First-principles data

AlN(10-10), with one NH2 on each top Al and one H on each top N, recoil ejection of H from the surface, kick along the outward normal to the H atom, which has 1 H-N bond to the surface and is outermost, 0.93 nm² cell at 0 K, one trajectory after a recoil of 5.518 eV | r2SCAN molecular dynamics | spin moment inside the atomic spheres of the hydrogen at 1.77 fs: 0.00 Bohr magnetons | spin moment inside the atomic spheres of the hydrogen at 4.25 fs: 0.21 Bohr magnetons | spin moment inside the atomic spheres of the hydrogen at 9.01 fs: 0.34 Bohr magnetons | spin moment inside the atomic spheres of the hydrogen at 15.47 fs: 0.37 Bohr magnetons | spin moment inside the atomic spheres of the hydrogen at 22.55 fs: 0.38 Bohr magnetons